Calculated properties

At the r²SCAN+rVV10 level, RuIr3GaGe3 (R3) shows an elastic shear modulus of 37 GPa and an E of 101 GPa.
At the r2SCAN level, magnesium antimonide (P-3m1) (temperature: 300) shows a lattice thermal conductivity along the c axis at 300 K (BTE, r2SCAN) of 1.49 W/m·K. Experiment gives it a thermal conductivity of 1.4 W/(m K) (300 K, lattice part, undoped p-type, approximate).
At the rev-vdW-DF2 level, lead carbonate (R3m) shows a magnetization M of 0.00 μ_B/atom.
At the r2SCAN level, the Li5TaO5(110) surface (C2/m) shows a surface energy per unit area of 0.81 J/m².
At the HSE06 level, Ba3CdTi4O12 (Im-3m) (remark: without LO-TO splitting) shows a top zone-centre optical mode of 767 cm⁻¹.
According to AMSET in r²SCAN with spin-orbit coupling, PbSb2O6-type calcium metaantimonate (P-31m) (temperature: 300, carriers: electrons, doping: 19) has an AMSET-calculated electron mobility μe at 300 K of 69 cm²/Vs, a Seebeck coefficient calculated with AMSET at 300 K and an electron concentration of 10¹⁹ cm⁻³ of -164 uV/K and an AMSET-calculated power factor (PF) at 300 K, maximised over electron concentration of 3.3 μW/(cm K²).
At the r²SCAN+rVV10 level, the Ni3W4S8Br6(10-13) surface (P312) (remark: may be polar) shows a surface energy per unit area of 0.71 J/m².
At the r2SCAN level, the Sc2B2S(11-23) surface (P-6m2) shows a surface energy per unit area of 1.67 J/m².
According to r2SCAN, the (010) surface of CsAlSeS (Cc) has a surface energy per unit area of 0.10 J/m².
According to r²SCAN+rVV10, (NO)(PF6) (Cc) has a mass density of 2.83 g cm⁻³, a formation energy with respect to competing phases of -43 meV per atom and an atomization energy per atom of 3.98 eV/atom.
According to r2SCAN, BeAl31As32 (P-43m) has a magnetization M of 0.00 μ_B/atom.
According to r2SCAN, Zr4ON3 (Pm-3m) has a volume of 12.0 Å^3/atom.